Computed values

Formula & Space group & System & Method & Remark & Result \\
\hline
Pca2_1 ZrO₂:(La,Gd) with 3.12% La and 3.12% Gd on the cation sublattice and 1.56% charge-compensating V_O on the O sublattice & - & stress-free, one quasi-random Zr30LaGdO63 cell, uniform polarization reversal through the tetragonal structure & PBEsol & not checked against measurements & polarisation switching barrier 34.7 meV per formula unit; energy offset of the reversed-polarization state from the starting state, without dopant migration 24.2 meV per formula unit; half the switched polarization along c 47.9 μC cm⁻² \\
fragmentation of a free ZnI molecule into atomic zinc and the I⁻ anion upon electron capture & - & - & ωB97M-V//ωB97X-D3(BJ) & not checked against measurements & 0 K thermochemical threshold energy -1.94 eV \\
Σ27 (115)[1-10] symmetric tilt grain boundary in fcc Al & - & - & LAK + Landauer transport & the same calculation in r2SCAN missed its lab check & specific resistance 0.298 fΩ m²; mean electron reflectance 29.8 %; Landauer conductance divided by cross-sectional area 0.9994 ×10¹⁵ S/m² \\
aqueous conversion of [In(C4H4O6)(H2O)4]⁺ (octahedral, singlet, ligand bound by 1 alcohol O and 1 carboxyl O, protonated at alcohol O and carboxyl O) to [In(C4H4O6)(H2O)3]⁺ (octahedral, singlet, ligand bound by 1 alcohol OH and 2 carboxyl O, protonated at alcohol O and coordinated alcohol O) & - & balanced by liquid water; ligand, in any protonation state: L-tartrate & LC-ωPBE-D3(BJ)/SMD//B3LYP-D4 with no outer waters & not checked against measurements & standard Gibbs energy change (ΔG°, 25 °C) -6.0 kJ mol⁻¹ \\
F on O's site in amorphous In-Ga-Zn oxide (In:Ga:Zn = 1:3:2) & - & charge -1, as a fluoride ion, with two electrons trapped near it, with F bonded to Zn at 2.17 Å, In at 2.18 Å, Ga at 2.22 Å & r2SCAN & a learned potential made the glass; the ion has left its site, so it's more like an interstitial near a neutral vacancy & highest harmonic vibrational frequency of the defect atoms (host fixed) 366 cm^-1; AIM charge q(F) of that atom -0.80 e \\
anatase TiO2 with 2 Al for Ti and 1 O vacancy in 8 formula units & - & lowest arrangement found, (101) film at -2% biaxial strain, space group P-1 & PBEsol & not checked against measurements; the anatase cell is partly reconstructed; functionals give different space groups; for one orientation of the dopants & elastic strain energy relative to the stress-free state 7.8 meV per formula unit; mean of the two in-plane principal stresses (tension taken as positive) 0.1 GPa \\
hydrolytic cleavage of the gallium–oxygen bond of the Ga₂O₃ model compound Ga(OH)₂(H₂O)-OGa(OH)₂(H₂O) facilitated by aqueous NH₃ & - & 3 further explicit waters, etchant at 1 mol/L, hydrolysis & ωB97M-V/SMD//B3LYP-D4 & this method missed its lab check; includes the metal's uptake of water; the metal may hold too few waters; forms with a further bridge, which can be much lower, were left out & ΔEel(separated reactants → reactant complex) -116.8 kJ mol⁻¹; relative electronic energy of the Ga–O cleavage transition state (separated reactants as zero) -87.3 kJ mol⁻¹; electronic energy of the product complex relative to the isolated reactants -99.3 kJ mol⁻¹ \\
XeF₂ on TiN(111) covered by a full layer of O at the positions the next N atoms would take & - & coverage 1.08 per nm², intact & r2SCAN+rVV10 & an idealized termination; at best metastable, as a reacted form is lower in r2SCAN+rVV10 & surface deformation energy 0.01 eV; energy cost of distorting the adsorbate from its free geometry to its adsorbed geometry 0.00 eV; interaction energy of adsorbate and substrate frozen in their adsorbed geometries -0.32 eV; adsorption energy contribution from nonlocal vdW correlation -0.21 eV; ΔZPE of adsorption 0.01 eV; highest harmonic wavenumber of the adsorbate 539 cm^-1 \\
clean (111) facet of Ir & - & reaction SiMe3(NMe2) → SiMe3* + NMe2* (SiMe3(NMe2) = (dimethylamino)trimethylsilane), 1.02 nm² cell & optB88-vdW//r2SCAN+rVV10 & r2SCAN+rVV10 missed its lab check on barriers; a structure isn't fully relaxed & activation barrier from the adsorbed state 1.12 eV; ETS relative to the separated reactants -0.04 eV \\
clean (111) facet of Cu & - & H2O adsorbed on a full inhibitor layer of methanesulfonic acid (bound by MeSO3H → CH3SO3* + ½ H2; 5.4 per nm²), 1.48 nm² cell & optB88-vdW//r2SCAN+rVV10 & r2SCAN+rVV10 missed its lab check on layers' densities and losses; includes a rearrangement of the surface & non-dissociative adsorption energy (negative if bound) -0.36 eV \\
N_O in amorphous In-Ga oxide (In:Ga = 3:1) & - & at an O site originally bonded to Ga at 2.01 Å, In at 2.07 Å, In at 2.08 Å, In at 2.28 Å & HSE06 (relaxed in HSE06) & a learned potential made the glass; not checked against measurements, and a related check on crystals missed; one site in one model & V_O filling energy per ½N₂ (charge 0 vacant, -1 occupied, εF at the CBM, negative if energy is released) 0.95 eV; V_O filling energy per ½N₂ (charge +2 vacant, -1 occupied, εF at the CBM, negative if energy is released) 1.46 eV \\
H-terminated Si(111) & - & reaction BCl3(g) + H* → BCl2* + HCl(g) (exchange with a surface group; the two bonds swap partners) at a surface Si atom, 1.15 nm² cell & r2SCAN+rVV10 & its k-points omit Γ, so the gap may be too wide & E_HOMO − E_vac of the slab before the reaction step -5.00 eV; lowest unoccupied energy level of the starting slab with respect to vacuum -3.74 eV; vacuum-referenced highest occupied level of the reacted slab once any volatile product has desorbed -5.11 eV \\
monoclinic zirconium oxide & - & Be incorporated on the Zr sublattice (Be_Zr), in its lowest form at each charge & HSE06 & not checked against measurements & ΔE_form at ε_vol = -1.5% (hydrostatic), q = -2, EF at VBM 80 meV; ΔE_form at ε_vol = +1.5% (hydrostatic), q = -2, EF at VBM -43 meV; ΔE_form (-2% biaxial strain, (001) plane, q = -2, EF at VBM) 206 meV; ΔE_form (+2% biaxial strain, (001) plane, q = -2, EF at VBM) -179 meV; change in defect formation energy at -1% strain under uniaxial stress along [100], charge state -2, Fermi level at the VBM 104 meV; change in defect formation energy at +1% strain under uniaxial stress along [100], charge state -2, Fermi level at the VBM -103 meV \\
silicon carbide (SiC) & P6₃mc, no. 186 & slip by 1/3[11̄00] on the (0001) plane, 6H polytype, in the glide set & r2SCAN & - & slip vector magnitude 1.777 Å \\
reaction MoCp(CO)2(NO)* + H* → Mo(CO)2(NO)* + CpH* on Mo(110) precovered with 11.4 H per nm² & - & 1.75 nm² cell & optB88-vdW//rev-vdW-DF2 & the same calculation in rev-vdW-DF2 missed its lab check on clean surfaces' barriers; an adsorbed state may be short-lived; only an estimate, as no saddle converged & reaction barrier referenced to the separately adsorbed reactants 5.02 eV \\
the gas-phase dissociative electron attachment e⁻ + SeCl(NMe2) → Se(NMe2)⁻ + Cl & - & - & PBE0-D3(BJ)//ωB97X-D3(BJ) & not checked against measurements & 0 K thermochemical threshold energy 1.26 eV \\
gas-phase reaction GaH2(NH2) → GaH + NH3 & - & - & r2SCAN-D4//PBE0-D3(BJ) & not checked against measurements & enthalpy of activation at 298 K (one step) 243.4 kJ mol⁻¹ \\
bimolecular gas-phase abstraction step CH₃ + MoOCl₄ → CH₃Cl + MoOCl₃ & - & - & CCSD(T)//ωB97X-D3(BJ) & the same calculation in ωB97M-V missed its lab check on activation energies; its basis overbinds saddles with such heavy atoms, so the barrier is probably too low & activation enthalpy at 298 K relative to the separated reactants on the doublet surface 0.0 kJ mol⁻¹ \\
CH(SiI₃)CHCHCHCH ring adsorbed on Ni/Si-terminated NiSi(111) & - & - & detailed balance with unit sticking on rev-vdW-DF2 & this method missed its lab check on binding energies & log10 k_des(200 °C) in s⁻¹ -1.7; log10 k_des(300 °C) in s⁻¹ 2.1; log10 k_des(400 °C) in s⁻¹ 4.8 \\
amorphous In-Ga-Zn oxide (In:Ga:Zn = 1:3:6) & - & O atom (bonded to 1 In, 1 Ga and 1 Zn; 2.91 Å from the defect) at interstitial H (charge -1; as H on metal; nearest metals Ga at 1.6 Å, Zn at 2.0 Å, Zn at 2.1 Å, Zn at 3.2 Å and Zn at 3.3 Å) & LAK on r2SCAN geometries & such values missed their lab check; a learned potential made the glass; usually not the lowest form at this charge & ¹⁷O C_Q 5.98 MHz \\
gaseous SiMe3(OMe) & - & name: methoxytrimethylsilane & binary-encounter-Bethe (BEB) theory on Hartree-Fock orbitals with an ωB97M-V threshold & not checked against measurements & total ionization cross section at an incident electron energy of 10 eV 0.0229 Å²; total ionization cross section at an incident electron energy of 12 eV 0.312 Å²; total ionization cross section at an incident electron energy of 15 eV 1.34 Å²; total ionization cross section at an incident electron energy of 20 eV 4.86 Å²; total ionization cross section at an incident electron energy of 30 eV 10.2 Å²; total ionization cross section at an incident electron energy of 50 eV 14.8 Å² \\
the reaction CH2CHC* → CHCHC* + H* on Ru(10-11) & - & - & r2SCAN+rVV10//rev-vdW-DF2 & not checked against measurements & reaction energy at infinite separation of the adsorbed species -0.46 eV \\
a free-standing (11-20) film of 10 cation layers cut from wurtzite (P63mc) GaN & - & at -2% biaxial strain, bare & r2SCAN+rVV10 & not checked against measurements & average bond length of 3-fold coordinated surface N 1.87 Å; ⟨q_Bader⟩ of surface N_3c -1.53 e \\
RuAl(110) (clean surface) & - & I atom (bonded to Si, and to Ru of the surface; one of 2 alike) of intact adsorbed SiH2I2, coverage 1.00 per nm² & RPBE ΔSCF on r2SCAN+rVV10 geometries & not checked against measurements; at best metastable, as a reacted form is lower & ΔEB(I 3d5/2) relative to Si-bonded I in SiH₂I₂ gas with the surface's pre-adsorption work function added -1.32 eV \\
(110) surface of fluorite PtAl₂ with one C adatom per cell & - & 148 Å² surface cell & r2SCAN & - & average Al–C bond length between deposited atoms and the substrate 1.92 Å; average Pt–C bond length between deposited atoms and the substrate 2.09 Å \\
the gas-phase reaction SbH2(iBu) → SbH + isobutane & - & - & ωB97M(2)//PBE0-D3(BJ) & not checked against measurements; the products need a change of spin & enthalpy of activation at 298 K (one step) 178.4 kJ mol⁻¹ \\
the gas-phase reaction Si(CH3)3(N(CH3)2) + Si(OH)2(OSiH3)2 → Si(CH3)3(OSi(OH)(OSiH3)2) + HN(CH3)2 & - & second reactant: a molecular model of a geminal silanol; surface modeled: silica & transition-state theory with Eckart tunneling on ωB97M-V//ωB97X-D3(BJ) & not checked against measurements & log10 P_rxn (per collision, T = 100 °C, high-pressure limit) -11.6; log10 P_rxn (per collision, T = 200 °C, high-pressure limit) -11.0; log10 P_rxn (per collision, T = 300 °C, high-pressure limit) -10.5; log10 P_rxn (per collision, T = 400 °C, high-pressure limit) -10.2 \\
Sr3Tl5 & Cmcm & r2SCAN structure, axes b < a < c & r2SCAN + Boltzmann transport with a constant mean free path & this method missed its lab check & single-band carrier concentration at 295 K from the absolute value of the mean RH 2.12 ×10²² cm⁻³; Hall mobility μH at 295 K per nanometer of mean free path 0.971 cm2/V·s \\
bulk MgCl2 & R-3m & etch reaction MgCl2(s) + 2 HCOOH(g) → Mg(HCOO)2(g) + 2 HCl(g) & ωB97M-V//r2SCAN+rVV10 & only r2SCAN+rVV10 has a lab check's verdict & overall reaction energy per removed atom 2.27 eV \\
amorphous oxide of In and Zn in the atomic ratio 1:2 & - & O atom (bonded to 2 In and 2 Zn; 3.07 Å from the defect) (the lower in coupling of 2 such) at interstitial H (charge -1; as a hydroxyl; nearest metals Zn at 2.4 Å, In at 2.4 Å, In at 2.8 Å, Zn at 3.0 Å and In at 3.0 Å) & HSE06 on r2SCAN geometries & such values missed their lab check; a learned potential made the glass; it may ionize in a larger cell; metals trap two of the electrons, and in HSE06 such forms are almost never as stable as charge +1; the sign means little, as η is near 1 & ¹⁷O C_Q -2.00 MHz \\
Ge(100)-(2×1):OH,H with one OH and one H per dimer and the OH groups aligned along one side of the row & - & reaction O-H* + AlCl3 → O-AlCl2* + HCl (first ligand exchange), 1.28 nm² cell & HSE06-D3(BJ)//r2SCAN+rVV10 & r2SCAN+rVV10 missed its lab check on barriers & activation energy from the adsorbed state 0.95 eV; ETS relative to separated reactants -1.48 eV; reverse barrier from an intermediate 0.20 eV; energetic span of the reaction path, desorption included (largest rise from any state to a later one) 1.14 eV \\
amorphous Al2SiO5 & - & reaction Si-O + NH3 → Si-NH2 + H-O of one molecule with one Si-O bond, at one 1.57 Å bond picked as typical, with the attacked Si bonded to 4 O, and the leaving O to 1 Si and 1 Al at an angle of 162° to the bond, before the molecule comes & r2SCAN+rVV10 & a learned potential made the glass & attacked-Si Bader charge 3.22 e; leaving O Bader charge -1.64 e \\